Calculated properties

orthorhombic LiCu2O3 (Immm, orthorhombic) by DFT-r2SCAN → volume per atom 9 Å^3/atom
monoclinic TlLaHf2S6 (P2_1/m, monoclinic) by r²SCAN+rVV10 → shear modulus 33 GPa, Young's modulus E 82 GPa
cubic CaPb (Pm-3m, cubic) by DFT-PBE → D_calc 6.65 g/cm^3, energy relative to the most stable decomposition products 8 meV atom⁻¹, cohesive energy 2.94 eV/atom, DOS(E_F) 0.51 per eV per atom
rhombohedral Gd4Fe9Co5 (R-3m, rhombohedral) by DFT-r2SCAN → volume per atom 15 Å^3/atom